{"formula": "cubic ordered W0.5Mo0.5F3", "sg": "Fm-3m, No. 225", "xc": "DFT-r2SCAN", "magnetic moment per atom [μB per atom]": 0.00}
{"formula": "tetragonal U2MnO2Te2", "sg": "P-4m2, No. 115", "xc": "DFT-r2SCAN", "magnetic moment per atom [μB per atom]": 0.00}
{"formula": "hexagonal AlLiB4", "sg": "P6/mmm, No. 191", "xc": "DFT-PBE", "magnetic moment per atom [μB per atom]": 0.00}
{"formula": "monoclinic VCrO4", "sg": "P2/c, No. 13", "xc": "r2SCAN+U", "magnetic moment per atom [μB per atom]": 0.00}
{"formula": "Hg2GeO4", "sg": "Fddd", "xc": "r2SCAN+U", "magnetic moment per atom [μB per atom]": 0.00}
{"formula": "monoclinic ZnK2Cl4", "sg": "P2_1, No. 4", "xc": "DFT-PBE", "magnetic moment per atom [μB per atom]": 0.00}
{"formula": "Ba2FeCl6", "sg": "Fm-3m", "xc": "DFT-PBE", "magnetic moment per atom [μB per atom]": 0.00}
{"formula": "rhombohedral K3AsO3S", "sg": "R3c, No. 161", "xc": "DFT-r2SCAN", "magnetic moment per atom [μB per atom]": 0.00}
{"formula": "orthorhombic NiSiN2", "sg": "I2_12_12_1, No. 24", "xc": "DFT-r2SCAN", "magnetic moment per atom [μB per atom]": 0.00}
{"formula": "rhombohedral Lu3O4I", "sg": "R-3m, No. 166", "xc": "DFT-r2SCAN", "magnetic moment per atom [μB per atom]": 0.00}
{"formula": "rhombohedral BaZnC2O6", "sg": "R-3c, No. 167", "xc": "PBE0", "magnetic moment per atom [μB per atom]": 0.00}
{"formula": "rhombohedral VNaF6", "sg": "R-3, No. 148", "xc": "r2SCAN+U", "magnetic moment per atom [μB per atom]": 0.00}
{"formula": "rhombohedral InNaSe2", "sg": "R-3m, No. 166", "xc": "DFT-PBE", "magnetic moment per atom [μB per atom]": 0.00}
{"formula": "trigonal HSi2O3Cl", "sg": "P3, No. 143", "xc": "optB86b-vdW", "magnetic moment per atom [μB per atom]": 0.00}
{"formula": "hexagonal WO3", "sg": "P6/mmm, No. 191", "xc": "DFT-r2SCAN", "magnetic moment per atom [μB per atom]": 0.00}
{"formula": "orthorhombic Al(CN2)(NH2)", "sg": "I2_12_12_1, No. 24", "xc": "DFT-PBE", "magnetic moment per atom [μB per atom]": 0.00}
{"formula": "rhombohedral FeF3", "sg": "R32, No. 155", "xc": "PBE+U", "magnetic moment per atom [μB per atom]": 0.25}
{"formula": "tetragonal ZnCaSrN2", "sg": "I4mm, No. 107", "xc": "r2SCANh", "magnetic moment per atom [μB per atom]": 0.00}
{"formula": "rhombohedral CaKF3", "sg": "R3c, No. 161", "xc": "r2SCAN0", "magnetic moment per atom [μB per atom]": 0.00}
{"formula": "cubic Fe4ThLu", "sg": "F-43m, No. 216", "xc": "DFT-r2SCAN", "magnetic moment per atom [μB per atom]": 1.27}
{"formula": "cubic TaLuSr2O6", "sg": "Fm-3m, No. 225", "xc": "DFT-r2SCAN", "magnetic moment per atom [μB per atom]": 0.00}
{"formula": "tetragonal In4BaTe3", "sg": "I4/mcm, No. 140", "xc": "r2SCAN+rVV10", "magnetic moment per atom [μB per atom]": 0.00}
{"formula": "orthorhombic C2N3Cl3", "sg": "Cmc2_1, No. 36", "xc": "r2SCAN+D4", "magnetic moment per atom [μB per atom]": 0.00}
{"formula": "AgPtBr5", "sg": "P-1", "xc": "r2SCAN+rVV10", "magnetic moment per atom [μB per atom]": 0.00}
{"formula": "rhombohedral AlIr3Ca2", "sg": "R-3m, No. 166", "xc": "DFT-r2SCAN", "magnetic moment per atom [μB per atom]": 0.00}
{"formula": "rock-salt ZnSe", "xc": "DFT-r2SCAN", "magnetic moment per atom [μB per atom]": 0.00}
{"formula": "rhombohedral LiB3", "sg": "R-3m, No. 166", "xc": "DFT-r2SCAN", "magnetic moment per atom [μB per atom]": 0.00}
{"formula": "trigonal GeSb3AsTe4", "sg": "P3m1, No. 156", "xc": "r2SCAN+rVV10", "magnetic moment per atom [μB per atom]": 0.00}
{"formula": "cubic Al3Co8Nb4Si", "sg": "Pm-3m, No. 221", "xc": "DFT-r2SCAN", "magnetic moment per atom [μB per atom]": 0.56}
{"formula": "tetragonal ordered RbI0.8Br0.2", "sg": "I4/m, No. 87", "xc": "r2SCAN+rVV10", "magnetic moment per atom [μB per atom]": 0.00}
{"formula": "AlF3", "sg": "Fd-3m", "xc": "DFT-r2SCAN", "magnetic moment per atom [μB per atom]": 0.00}
{"formula": "Mn2ZnAl2Si2", "sg": "I4/mmm", "xc": "DFT-r2SCAN", "magnetic moment per atom [μB per atom]": 0.00}